Calculated properties

Cs3SbF6 (space group P21); r2SCAN meta-GGA; density: 4.66 g/cm³; energy above competing phases: 41 meV/atom; cohesive energy: 3.77 eV/atom
SrCaAlGeO6 (space group F-43m); r2SCAN+rVV10; shear modulus: 117 GPa; Young's modulus: 291 GPa
copper(I) azide (space group I41/amd); r2SCAN+rVV10; magnetic moment: 0.00 μB/atom
Pb2BiMgTiNbO9 (space group P3c1); HSE06 hybrid DFT; volume: 13.1 Å³/atom
orthorhombic germanium monoselenide; HSE06, on the structure from r2SCAN+D4, of the electrons alone, at long wavelengths; birefringence in HSE06: 0.204; refractive index in HSE06: 3.431 [experiment: refractive index 4.25 (at 589 nm)]
Ag2Sn2Si3P6 (space group I-42m); r2SCAN meta-GGA; magnetic moment: 0.00 μB/atom
Be2GeO4 (space group Pnma), temperature: 300; Boltzmann equation in PET-MAD, on a structure that the potential relaxed and DFT didn't; mean lattice thermal conductivity at 300 K by the Boltzmann equation in a learned potential: 46.41 W/(m K); lattice thermal conductivity in its best direction at 300 K by the Boltzmann equation in a learned potential: 56.90 W/(m K); lattice thermal conductivity in its worst direction at 300 K by the Boltzmann equation in a learned potential: 38.36 W/(m K); ratio of the best direction's lattice thermal conductivity to the worst's at 300 K by the Boltzmann equation in a learned potential: 1.48; mean lattice thermal conductivity with one isotope of each element at 300 K by the Boltzmann equation in a learned potential: 50.07 W/(m K); mean width of the phonons, as a share of their frequency, at 300 K by the Boltzmann equation in a learned potential: 0.43 %
CrIrTeO6 (space group P42nm); HSE06 hybrid DFT; magnetic moment: 0.00 μB/atom
MnCd2In4Pb2 (space group Cmmm); r2SCAN meta-GGA; largest atomic moment: 3.96 μB; magnetisation: 0.00 T; size of the spin polarisation at Fermi level: 0.00 %; lead of parallel spins over the best other order: -4 meV per magnetic atom
Li3Zr4Ni4In3Pb (space group R3m), temperature: 300, bands: hse06, carriers: electrons, doping: 19; strained cells' levels (r2SCAN, without spin-orbit coupling); electrons' deformation potential: 0.1 eV
LiTiMoO4 (space group P4122); r2SCAN+U with independent particles and r2SCAN+U's gap, at 589 nm; birefringence at 589 nm, if that lies below the direct gap: 0.010; refractive index at 589 nm, if that lies below the direct gap: 2.52
tantalum hemicarbide (space group R-3m); r2SCAN+D4; density: 14.93 g/cm³; energy above competing phases: 171 meV/atom; states at Fermi level: 0.60 per eV per atom [experiment: Ta2C (hexagonal): density 15.1 g/cm³ (298 K)]